crystal & space group & method & remark & result \\
\hline
Au4 C3 Ti4 & R-3m & r²SCAN & - & energy above the convex hull of competing phases 36 meV/atom; cohesive energy per atom 5.66 eV/atom; DOS at the Fermi level 0.39 per eV per atom \\
Al1 As3 Ga2 Ge3 O18 & P312 & r²SCAN+rVV10 & - & energy above the convex hull of competing phases 50 meV/atom \\
LaBiAl2O6 & Cmc21 & r²SCAN & - & energy above the convex hull of competing phases 40 meV/atom \\
Be1 Bi18 C1 In4 Zr30 & P31m & r²SCAN & - & energy above the convex hull of competing phases 29 meV/atom; cohesive energy per atom 4.78 eV/atom; DOS at the Fermi level 0.43 per eV per atom \\
Ag16 Cd7 Pd1 S8 Se24 Si8 & P1 & HSEsol & - & energy above the convex hull of competing phases 49 meV/atom \\
Al1 I5 Nb1 Se2 & C2/m & r²SCAN+rVV10 & - & energy above the convex hull of competing phases 15 meV/atom \\
O1 Pb1 & Pnma & r²SCAN & - & energy above the convex hull of competing phases 46 meV/atom \\
K1 La1 Mg1 O6 Te1 & I-4 & r²SCAN & - & energy above the convex hull of competing phases -6 meV/atom \\
Bi1 Cu2 O2 S2 Tb1 & P4mm & HSE & with spin-orbit coupling & energy above the convex hull of competing phases 49 meV/atom \\
Bi2 La2 Mg3 Ni1 O24 Sr4 Ta4 & P-1 & r²SCAN & - & energy above the convex hull of competing phases 23 meV/atom \\
N32 Sc1 Zr23 & Pm & r²SCAN & - & energy above the convex hull of competing phases 28 meV/atom \\
Mg2HfTiPd4Cd2 & C2/m & r²SCAN & - & energy above the convex hull of competing phases 37 meV/atom; DOS at the Fermi level 0.34 per eV per atom \\